Relaxed structures from a DFT study of Al(CH3)2Cl adsorbed on Al-terminated Al3Ta(110) precovered with 5.7 I per nm²

They can include metastable forms and reference structures, such as a clean host or a free molecule. Learned potentials proposed many of the starting structures, and made any amorphous part.

A slab (Al66I8Ta18), relaxed in rev-vdW-DF2 with the first 48 atoms held:
92
Lattice="10.8783 0 0 -2.7196 12.8247 0 0 0 27.5" pbc="T T F"
Al 1.36 2.138 6
Al 4.079 2.138 6
Al 6.799 2.138 6
Al 9.518 2.138 6
Al -1.36 6.412 6
Al 1.36 6.412 6
Al 4.079 6.412 6
Al 6.799 6.412 6
Al -1.36 10.687 6
Al 1.36 10.687 6
Al 4.079 10.687 6
Al 6.799 10.687 6
Al 0 0 7.36
Ta 2.72 0 7.36
Al 5.439 0 7.36
Ta 8.159 0 7.36
Ta 0 4.275 7.36
Al 2.72 4.275 7.36
Ta 5.439 4.275 7.36
Al 8.159 4.275 7.36
Al 0 8.55 7.36
Ta 2.72 8.55 7.36
Al 5.439 8.55 7.36
Ta 8.159 8.55 7.36
Al 1.36 2.138 8.72
Al 4.079 2.138 8.72
Al 6.799 2.138 8.72
Al 9.518 2.138 8.72
Al -1.36 6.412 8.72
Al 1.36 6.412 8.72
Al 4.079 6.412 8.72
Al 6.799 6.412 8.72
Al -1.36 10.687 8.72
Al 1.36 10.687 8.72
Al 4.079 10.687 8.72
Al 6.799 10.687 8.72
Ta 0 0 10.079
Al 2.72 0 10.079
Ta 5.439 0 10.079
Al 8.159 0 10.079
Al 0 4.275 10.079
Ta 2.72 4.275 10.079
Al 5.439 4.275 10.079
Ta 8.159 4.275 10.079
Ta 0 8.55 10.079
Al 2.72 8.55 10.079
Ta 5.439 8.55 10.079
Al 8.159 8.55 10.079
Al 1.353 2.136 11.419
Al 4.08 2.133 11.425
Al 6.797 2.146 11.42
Al 9.513 2.149 11.414
Al 1.355 6.415 11.373
Al 4.085 6.425 11.407
Al 9.514 6.406 11.396
Al -1.35 10.683 11.428
Al 1.367 10.691 11.447
Al 4.074 10.695 11.415
Al 6.798 6.41 11.472
Al 6.8 10.685 11.457
Ta 8.156 0.012 12.693
Ta 5.431 4.245 12.739
Ta 8.173 8.555 12.707
Ta -0.005 12.809 12.723
Al 5.436 0.018 12.941
Ta -0.008 4.244 12.866
Al 0.007 8.602 12.949
Ta 2.737 8.603 12.876
Al 2.722 4.209 12.972
Al 8.133 4.261 12.987
Al 5.478 8.573 13.033
Al 8.147 12.766 13.043
Al 4.186 6.298 14.019
Al 1.408 6.423 13.974
Al 9.402 6.534 13.998
Al 1.375 2.047 14.136
Al 9.503 2.044 14.126
Al 4.089 2.105 14.142
Al 6.778 2.114 14.139
Al -1.393 10.67 14.143
Al 4.132 10.802 14.125
Al 6.795 6.408 14.278
Al 6.804 10.69 14.251
Al 1.328 10.797 14.265
I -0.11 5.22 15.93
I 2.996 7.749 15.955
I 2.956 11.65 16.426
I 8.22 2.291 16.531
I -0.402 9.835 16.479
I 2.683 2.369 16.558
I 6.72 10.77 16.838
I 6.827 6.349 16.87
